{"formula": "MgZnSe2", "sg": "P3m1", "case": "neutral Zn vacancy (site 2 of 3), 36-atom cell, from the pure elements", "xc": "MACE-MPA-0+D3(BJ) (machine-learned potential)", "formation energy [eV]": 3.23}
{"formula": "Ga2SnY5", "sg": "#69", "case": "Va_Y^× defect (3-fold site), periodic cell with 32 atoms", "xc": "r²SCAN", "average DOS within approximately ±0.4 eV of the Fermi level [states/eV per atom]": 0.786}
{"formula": "Y3CuZnAg", "sg": "I4/mmm", "xc": "HSE", "incompressibility [GPa]": 65}
{"formula": "CaHgO2", "sg": "#12", "xc": "GGA-PBEsol", "theoretical density [g/cc]": 6.662, "nearest-neighbor distance averaged over all atoms [Å]": 2.057, "average distance d_avg from Ca to the 6 nearest atoms [Å]": 2.348}
{"formula": "AgBiSr2", "sg": "#225", "case": "(110) surface plane, slab thickness = 11.2 Å", "xc": "r2SCAN+D4", "conduction band minimum below the vacuum level [eV]": 2.79}
{"formula": "CN3VW3", "sg": "#156", "xc": "PET-MAD-S 1.6 (machine-learned potential)", "remark": "without LO-TO splitting", "highest phonon wavenumber at q = 0 (without LO–TO splitting) [cm-1]": 657}
{"formula": "M-type GdO4Ta", "case": "(110) surface plane, slab thickness = 14.4 Å", "xc": "HSE", "net spin moment [μB per atom]": 1.17}
{"formula": "CaCu2P2Sr", "sg": "#164", "xc": "r²SCAN", "cell length a [Å]": 4.058, "c [Å]": 8.193, "theoretical density [g/cc]": 4.502, "nearest-neighbor distance averaged over all atoms [Å]": 2.597, "smallest interatomic separation [Å]": 2.343}